Computed values

AlH2I adsorbed on Al/Co-terminated CoAl(110) | detailed balance with unit sticking on RPBE//rev-vdW-DF2 (remark: the same calculation in rev-vdW-DF2 missed its lab check on binding energies; some starts fell apart, so it may be short-lived) | log10 of the desorption rate constant in s⁻¹ (200 °C) -14.9 | log10 of the desorption rate constant in s⁻¹ (300 °C) -9.5 | log10 of the desorption rate constant in s⁻¹ (400 °C) -5.7
SiHCl3 adsorbed on Ru(0001) | detailed balance with unit sticking on r2SCAN+rVV10//rev-vdW-DF2 (remark: the same calculation in rev-vdW-DF2 missed its lab check on binding energies; some starts fell apart, so it may be short-lived) | log10 of the desorption rate constant in s⁻¹ (200 °C) 8.0 | log10 of the desorption rate constant in s⁻¹ (300 °C) 9.4 | log10 of the desorption rate constant in s⁻¹ (400 °C) 10.3
SiH3OH(ads) on Mo5Si3(110) with Si termination | detailed balance with unit sticking on rev-vdW-DF2 (remark: this method missed its lab check on binding energies) | log10 of the desorption rate constant in s⁻¹ (200 °C) 2.9 | log10 of the desorption rate constant in s⁻¹ (300 °C) 5.3 | log10 of the desorption rate constant in s⁻¹ (400 °C) 7.0
Mo(111) with adsorbed C6H6 | detailed balance with unit sticking on RPBE//rev-vdW-DF2 (remark: the same calculation in rev-vdW-DF2 missed its lab check on binding energies) | log10 of the desorption rate constant in s⁻¹ (200 °C) 11.5 | log10 of the desorption rate constant in s⁻¹ (300 °C) 12.4 | log10 of the desorption rate constant in s⁻¹ (400 °C) 13.0
SiI3N(CH3)2(ads) on NbSi2(10-12) with Si termination | detailed balance with unit sticking on optB88-vdW//rev-vdW-DF2 (remark: the same calculation in rev-vdW-DF2 missed its lab check on binding energies) | log10 of the desorption rate constant in s⁻¹ (200 °C) 8.0 | log10 of the desorption rate constant in s⁻¹ (300 °C) 9.9 | log10 of the desorption rate constant in s⁻¹ (400 °C) 11.2
atomic Cl adsorbed on Si-terminated C54-TiSi2(111) | detailed balance with unit sticking on optB88-vdW//rev-vdW-DF2 (remark: the same calculation in rev-vdW-DF2 missed its lab check on binding energies) | log10 of the desorption rate constant in s⁻¹ (200 °C) -20.1 | log10 of the desorption rate constant in s⁻¹ (300 °C) -14.1 | log10 of the desorption rate constant in s⁻¹ (400 °C) -10.0
SiH3Cl adsorbed on the (110) facet of tetragonal-phase MoSi2 terminated by molybdenum and silicon | detailed balance with unit sticking on RPBE//rev-vdW-DF2 (remark: the same calculation in rev-vdW-DF2 missed its lab check on binding energies) | log10 of the desorption rate constant in s⁻¹ (200 °C) 9.3 | log10 of the desorption rate constant in s⁻¹ (300 °C) 10.5 | log10 of the desorption rate constant in s⁻¹ (400 °C) 11.3
Ir(111) with adsorbed CH3I | detailed balance with unit sticking on optB88-vdW//rev-vdW-DF2 (remark: the same calculation in rev-vdW-DF2 missed its lab check on binding energies) | log10 of the desorption rate constant in s⁻¹ (200 °C) 4.7 | log10 of the desorption rate constant in s⁻¹ (300 °C) 6.5 | log10 of the desorption rate constant in s⁻¹ (400 °C) 7.7
adsorbed HN(CH3)2 on the Si-terminated (011) facet of IrSi (axes chosen so that b < a < c) | detailed balance with unit sticking on optB88-vdW//rev-vdW-DF2 (remark: the same calculation in rev-vdW-DF2 missed its lab check on binding energies) | log10 of the desorption rate constant in s⁻¹ (200 °C) 0.1 | log10 of the desorption rate constant in s⁻¹ (300 °C) 3.0 | log10 of the desorption rate constant in s⁻¹ (400 °C) 5.0
SiH3CH3(ads) on CoSi2(111) with Si termination | detailed balance with unit sticking on r2SCAN+rVV10//rev-vdW-DF2 (remark: the same calculation in rev-vdW-DF2 missed its lab check on binding energies) | log10 of the desorption rate constant in s⁻¹ (200 °C) 12.2 | log10 of the desorption rate constant in s⁻¹ (300 °C) 12.6 | log10 of the desorption rate constant in s⁻¹ (400 °C) 12.8
SiHF3 adsorbed on Si-terminated PtSi(011) (axes b < a < c) | detailed balance with unit sticking on r2SCAN+rVV10//rev-vdW-DF2 (remark: the same calculation in rev-vdW-DF2 missed its lab check on binding energies) | log10 of the desorption rate constant in s⁻¹ (200 °C) 12.8 | log10 of the desorption rate constant in s⁻¹ (300 °C) 13.1 | log10 of the desorption rate constant in s⁻¹ (400 °C) 13.2
H2O(ads) on Mo3Si(110) with Si termination | detailed balance with unit sticking on rev-vdW-DF2 (remark: this method missed its lab check on binding energies) | log10 of the desorption rate constant in s⁻¹ (200 °C) 9.9 | log10 of the desorption rate constant in s⁻¹ (300 °C) 10.8 | log10 of the desorption rate constant in s⁻¹ (400 °C) 11.4
TaI4(ads) on Al3Ta(110) with Al termination | detailed balance with unit sticking on r2SCAN+rVV10//rev-vdW-DF2 (remark: the same calculation in rev-vdW-DF2 missed its lab check on binding energies) | log10 of the desorption rate constant in s⁻¹ (200 °C) -18.3 | log10 of the desorption rate constant in s⁻¹ (300 °C) -12.0 | log10 of the desorption rate constant in s⁻¹ (400 °C) -7.6
SiCl3N(C(CH3)(NCH3))(CH3) on NiSi(111) with mixed Ni–Si termination | detailed balance with unit sticking on optB88-vdW//rev-vdW-DF2 (remark: the same calculation in rev-vdW-DF2 missed its lab check on binding energies; a lower, chelated state may have been missed) | log10 of the desorption rate constant in s⁻¹ (200 °C) 6.5 | log10 of the desorption rate constant in s⁻¹ (300 °C) 9.0 | log10 of the desorption rate constant in s⁻¹ (400 °C) 10.6
HN(CH3)2(ads) on TaSi2(10-12) with Si termination | detailed balance with unit sticking on rev-vdW-DF2 (remark: this method missed its lab check on binding energies) | log10 of the desorption rate constant in s⁻¹ (200 °C) 5.1 | log10 of the desorption rate constant in s⁻¹ (300 °C) 7.1 | log10 of the desorption rate constant in s⁻¹ (400 °C) 8.4
Al(N(CH3)2)2F surface species on the Al-terminated (110) facet of γ-phase TiAl | detailed balance with unit sticking on RPBE//rev-vdW-DF2 (remark: the same calculation in rev-vdW-DF2 missed its lab check on binding energies) | log10 of the desorption rate constant in s⁻¹ (200 °C) 3.9 | log10 of the desorption rate constant in s⁻¹ (300 °C) 6.7 | log10 of the desorption rate constant in s⁻¹ (400 °C) 8.6
Ru(dmbd)(CO)3 adsorbed on Al-terminated RuAl(100), dmbd: 2,3-dimethylbutadiene | detailed balance with unit sticking on r2SCAN+rVV10//rev-vdW-DF2 (remark: the same calculation in rev-vdW-DF2 missed its lab check on binding energies) | log10 of the desorption rate constant in s⁻¹ (200 °C) 6.8 | log10 of the desorption rate constant in s⁻¹ (300 °C) 9.0 | log10 of the desorption rate constant in s⁻¹ (400 °C) 10.6
HI adsorbed on Al/Ir-terminated IrAl(110) | detailed balance with unit sticking on optB88-vdW//rev-vdW-DF2 (remark: the same calculation in rev-vdW-DF2 missed its lab check on binding energies) | log10 of the desorption rate constant in s⁻¹ (200 °C) 9.1 | log10 of the desorption rate constant in s⁻¹ (300 °C) 10.0 | log10 of the desorption rate constant in s⁻¹ (400 °C) 10.7
Ni(111) with adsorbed N2H4 | detailed balance with unit sticking on r2SCAN+rVV10//rev-vdW-DF2 (remark: the same calculation in rev-vdW-DF2 missed its lab check on binding energies) | log10 of the desorption rate constant in s⁻¹ (200 °C) 2.3 | log10 of the desorption rate constant in s⁻¹ (300 °C) 4.8 | log10 of the desorption rate constant in s⁻¹ (400 °C) 6.6
C2H2 adsorbed on Si-terminated tetragonal WSi2(112) | detailed balance with unit sticking on r2SCAN+rVV10//rev-vdW-DF2 (remark: the same calculation in rev-vdW-DF2 missed its lab check on binding energies) | log10 of the desorption rate constant in s⁻¹ (200 °C) -9.2 | log10 of the desorption rate constant in s⁻¹ (300 °C) -4.6 | log10 of the desorption rate constant in s⁻¹ (400 °C) -1.3
Rh(111) with adsorbed C2H2 | detailed balance with unit sticking on rev-vdW-DF2 (remark: this method missed its lab check on binding energies) | log10 of the desorption rate constant in s⁻¹ (200 °C) -13.0 | log10 of the desorption rate constant in s⁻¹ (300 °C) -7.8 | log10 of the desorption rate constant in s⁻¹ (400 °C) -4.2
Pt(111) with adsorbed N2H4 | detailed balance with unit sticking on rev-vdW-DF2 (remark: this method missed its lab check on binding energies) | log10 of the desorption rate constant in s⁻¹ (200 °C) 0.9 | log10 of the desorption rate constant in s⁻¹ (300 °C) 3.5 | log10 of the desorption rate constant in s⁻¹ (400 °C) 5.4
[CH3][N]1[SiH]2[N]([CH3])[C]12[CH3] adsorbed on Co(0001) | detailed balance with unit sticking on r2SCAN+rVV10//rev-vdW-DF2 (remark: the same calculation in rev-vdW-DF2 missed its lab check on binding energies; some starts fell apart, so it may be short-lived) | log10 of the desorption rate constant in s⁻¹ (200 °C) -21.2 | log10 of the desorption rate constant in s⁻¹ (300 °C) -14.5 | log10 of the desorption rate constant in s⁻¹ (400 °C) -9.8
CH3F adsorbed on δ-Ni2Si(100) (b < a < c setting) with Ni termination | detailed balance with unit sticking on rev-vdW-DF2 (remark: this method missed its lab check on binding energies) | log10 of the desorption rate constant in s⁻¹ (200 °C) 11.4 | log10 of the desorption rate constant in s⁻¹ (300 °C) 11.9 | log10 of the desorption rate constant in s⁻¹ (400 °C) 12.2